First-principles data

r2SCAN on HSE06 geometries predicts that a substitutional Tc impurity at the Zr site (Tc_{Zr}) in monoclinic ZrO₂ (P2₁/c, no. 14) (charge +1, spin 1, about C1 symmetry, nucleus: Zr with 7 O at 2.04 to 2.28 Å, 3.43 Å from the atom with the most spin) (remark: hardly checked against measurements for such a metal; the isotropic part lacks core polarization; in a test radical the isotropic part was over 25% off the all-electron value) has an anisotropic component (A∥ − A_iso)/2 of the ⁹¹Zr hyperfine tensor of -0.77 MHz.